Calculated properties

At the PBEsol + Boltzmann transport with a constant mean free path level, Hf3Te2 [I4/mmm, No. 139] (at the r2SCAN equilibrium geometry) (remark: the same calculation in r2SCAN missed its lab check; without dispersion, so weakly bound layers or chains may lie too far apart; so anisotropic that a polycrystal's value can lie far from the mean) shows an initial slope dρ_H/dB of the ordinary Hall resistivity for B ∥ a at 295 K (negative if electron-like) of 5.72 ×10⁻¹⁰ m³/C, a low-field ordinary RH (295 K, H ∥ c) of -4.36 ×10⁻¹⁰ m³/C and an ordinary RH at 295 K (low-field limit, directional average, negative if electron-like) of 2.36 ×10⁻¹⁰ m³/C.

According to PBEsol + Boltzmann transport with a constant mean free path, Nb5Pd4As4 [I4/m, No. 87] (at the r2SCAN equilibrium geometry) (remark: the same calculation in r2SCAN missed its lab check) has an initial slope dρ_H/dB of the ordinary Hall resistivity for B ∥ a at 295 K (negative if electron-like) of 1.80 ×10⁻¹⁰ m³/C, a low-field ordinary RH (295 K, H ∥ c) of 4.66 ×10⁻¹⁰ m³/C and an ordinary RH at 295 K (low-field limit, directional average, negative if electron-like) of 2.76 ×10⁻¹⁰ m³/C.

At the LAK + Boltzmann transport with a constant mean free path level, La3Sn5 [Cmcm, No. 63] (at the r2SCAN equilibrium geometry, lattice constants ordered b < a < c) (remark: the same calculation in r2SCAN missed its lab check) shows an initial slope dρ_H/dB of the ordinary Hall resistivity for B ∥ a at 295 K (negative if electron-like) of -4.94 ×10⁻¹⁰ m³/C, an ordinary Hall effect (OHE) coefficient in a weak b-axis magnetic field at 295 K (negative for electrons) of -10.5 ×10⁻¹⁰ m³/C, a low-field ordinary RH (295 K, H ∥ c) of -2.45 ×10⁻¹⁰ m³/C and an ordinary RH at 295 K (low-field limit, directional average, negative if electron-like) of -5.95 ×10⁻¹⁰ m³/C.

According to LAK + Boltzmann transport with a constant mean free path, SrAl2Si2 [P-3m1, No. 164] (at the r2SCAN equilibrium geometry) (remark: the same calculation in r2SCAN missed its lab check; its Fermi surface is small, so slight doping could change this greatly; the mean Hall coefficient's sign depends on the scattering that is assumed; so anisotropic that a polycrystal's value can lie far from the mean) has an initial slope dρ_H/dB of the ordinary Hall resistivity for B ∥ a at 295 K (negative if electron-like) of -44.0 ×10⁻¹⁰ m³/C, a low-field ordinary RH (295 K, H ∥ c) of -6.96 ×10⁻¹⁰ m³/C and an ordinary RH at 295 K (low-field limit, directional average, negative if electron-like) of -31.7 ×10⁻¹⁰ m³/C.